DFT results

At the transition-state theory on rev-vdW-DF2//r2SCAN+rVV10 level, the reaction O-H* + Hf(NMe2)4 → O-Hf(NMe2)3* + HNMe2 (Hf(NMe2)4 = tetrakis(dimethylamido)hafnium) at a full inhibitor layer of butyltrihydroxysilane (bound by Si(nBu)(OH)3 + OH* → SiC4H11O3* + H2O; 4.2 per nm²), less one molecule per cell, on amorphous HfO2 with 6.7×10¹⁴ OH/cm² (1.19 nm² cell, gas at 10 Pa) (remark: not checked against measurements; one patch of a glass that a learned potential made; the inhibitors move aside, over an unknown barrier; the reference layer relaxed to a lower form; with estimated vibrations) shows a log10 of the net rate per site in s⁻¹, ignoring competing reactions (150 °C) of -34.5, a log10 of the net rate per site in s⁻¹, ignoring competing reactions (250 °C) of -29.0 and a log10 of the net rate per site in s⁻¹, ignoring competing reactions (350 °C) of -25.2.